r²SCAN run on GaAl2B28 in P1 finished: DOS at EF = 0.031 per eV per atom
r²SCAN run on Sr2PdAg3In4 in P-4m2 finished: DOS at EF = 0.51 per eV per atom